Computed values

## BaOsCoO6 (space group P312), neutral H interstitial, 27-atom cell
r2SCAN meta-GGA results
net spin magnetic moment per cell: 4 Bohr magnetons
maximum atom-resolved spin moment: 0.907 Bohr magnetons

## Mg-Sc-Zn compound Mg4ScZn5 (space group P4/mmm), (101) slab, 12.8 Å film
HISS results
remark: doubtful
density of states within about 0.2 eV of the Fermi energy: 0.353 states/eV per atom

## Co5GeSi4 (space group P4/m), (110) slab, 13.6 Å film
DFT (PBEsol) results
E_vac − E_F: 4.65 eV

## Hf2Ta3Nb3C8 (space group C2/m), N substituting for C (next to 1 Hf, 2 Nb and 3 Ta), 6.25% N
DFT (PBEsol) results
density of states within about 0.4 eV of the Fermi energy: 0.307 states/eV per atom

## Ta-Al compound TaAl (space group I41/amd), (100) slab, 9.8 Å film
PET-OMAD-S (machine-learned potential) results
surface energy σ: 2.34 J/m2

## Ca-La-Bi compound CaLaBi6 (space group P4/mmm), neutral Bi vacancy (next to 8 Bi and 4 La), 32-atom cell
optPBE-vdW results
density of states within about 0.4 eV of the Fermi energy: 0.603 states/eV per atom

## Rh-Cu compound RhCu (space group I41/amd), (100) slab, 11.1 Å film
r2SCAN meta-GGA results
theoretical VBM–CBM gap: 0.00 eV

## iron cobalt germanide (FeCo6Ge) (space group P-6m2), neutral Fe antisite on the Co site (site 1 of 2), 24-atom cell, from the pure elements
r2SCAN+rVV10 results
remark: doubtful: it includes the strain energy of another functional's geometry
E_f: -0.18 eV

## orthorhombic potassium niobate, Si incorporated on the O sublattice (6-fold site), 1 in 18
r2SCAN+rVV10 results
theoretical width of the largest electronic gap close to E_F: 0.972 eV
theoretical energy of the lowest unoccupied state relative to the highest occupied state: 0.714 eV

## scandium telluride (Sc5Te3) (space group P63/mcm), Ti incorporated on the Sc sublattice (5-fold site), 1 in 20
HSE06 hybrid DFT results
density of states within about 0.4 eV of the Fermi energy: 0.628 states/eV per atom

## rubidium gold oxide (Rb7Au5O2) (space group Immm)
M08-SO results
remark: doubtful: the result may owe much to the strain of another method's geometry
theoretical width of the largest electronic gap close to E_F: 1.538 eV
theoretical energy of the lowest unoccupied state relative to the highest occupied state: 1.538 eV

## Sr4SbAsBr2 (space group I-4m2)
HSE06 hybrid DFT results
heat of formation: -1.70 eV/atom